Computed values

| formula | system | functional | E_def(surface) [eV] | deformation energy of the adsorbate [eV] | E_int between the deformed adsorbate and surface [eV] | nonlocal dispersion contribution to the adsorption energy [eV] |
|---|---|---|---|---|---|---|
| SiMe3Cl adsorbed on α-cristobalite SiO2(101) with 4.9 Cl per nm² | undissociated, 0.61 molecules/nm² | r2SCAN+rVV10 | 0.03 | 0.00 | -0.36 | -0.29 |